Calculations on the (001) surface of CaYCuSe3 (Cmcm) (ending in half a plane of CaCuSe over Se) with r2SCAN yield a surface energy per unit area of 0.54 J/m².

With r2SCAN, we obtain for the BaCa(O2)2 (1-10) surface (P-1) (O-terminated, with BaCaO2 beneath) a surface energy per unit area of 0.46 J/m².

With r2SCAN+U, we obtain for the SrCaCo(PO4)2 (01-1) surface (P-1) (terminated by 2 O, with O beneath) a surface energy per unit area of 0.43 J/m².

With r2SCAN, we obtain for the (101) surface of HfZr4C5 (I4/mmm) (ending in half a plane of C over Zr, C, Zr, C and Hf) a surface energy per unit area of 3.63 J/m².

Calculations on the YPdAu2 (100) surface (Pmmn) (YPdAu2-terminated, with YPdAu2 beneath) with r2SCAN yield a surface energy per unit area of 1.11 J/m².

With r2SCAN, we obtain for the (110) surface of Ca3Al2As4 (C2/c) (ending in As over Al) a surface energy per unit area of 0.81 J/m².

With r2SCAN, we obtain for the (110) surface of Zr2Rh (I4/mcm) (ending in half a plane of Zr over Zr) a surface energy per unit area of 1.83 J/m².

Calculations on the double perovskite Ca2CrTaO6 (10-1) surface (terminated by 2 O, with O beneath) with r2SCAN+U yield a surface energy per unit area of 1.60 J/m².

Calculations on the SrGeTeO6 (0001) surface (P312) (terminated by a half layer of Sr, with 3 O beneath) with r2SCAN yield a surface energy per unit area of 1.05 J/m².

With r2SCAN, we obtain for the BaZrGeO5 (100) surface (C2/c) (O-terminated, with O and BaZrGeO beneath) a surface energy per unit area of 0.57 J/m².

With r2SCAN, we obtain for the Y2Ag3BiS6 (20-1) surface (C2/m) (terminated by a half layer of Ag, with Ag and 3 S beneath) a surface energy per unit area of 0.41 J/m².

With r2SCAN, we obtain for the MoFe2 Laves phase (10-10) surface (P63/mmc) (Mo2Fe-terminated, with 2 Fe beneath) a surface energy per unit area of 2.67 J/m².